compound  case  theory  remark  work function [eV]
NbSSe  two-dimensional (2D) nanosheet, +0.5% in-plane biaxial strain  GGA-PBEsol  doubtful  5.89